Simulation summary

Crystal, Space group, Method, Remark, Energy of formation [eV/atom]
KAg3ZrSe4, P-43m, r²SCAN, -, -0.86
ordered Hf0.75Zr0.25S2, R-3m, SevenNet-l3i5+D3(BJ) (machine-learned potential), -, -1.68
HgSnSe, P3m1, r²SCAN, -, -0.23
Cs2TiF6 (cesium hexafluorotitanate), Fm-3m, r²SCAN+D3(BJ)-ATM+SOC, -, -3.56
Hf6Fe5Ni, Immm, GGA-PBEsol, -, -0.34
BaBiLiSSe2, Cmcm, GGA-PBEsol, -, -1.23
Zr2Pt2S3Se5, Pm, vdW-DF-cx, doubtful: it includes the strain energy of another functional's geometry, -0.99
SrSbO3, C2/m, GGA-PBEsol, -, -2.15
Sc2NbSi2, P4/mbm, HSE06, doubtful: it includes the strain energy of another functional's geometry, -0.75
Zr6C3O2, C2/m, LDA, doubtful: it includes the strain energy of another functional's geometry, -1.75
RuPtNi2Al2, P4mm, optB86b-vdW, doubtful: it includes the strain energy of another functional's geometry, -0.42
Mn3Co2IrSi6, C2/m, MACE-MPA-0 (machine-learned potential), -, -0.45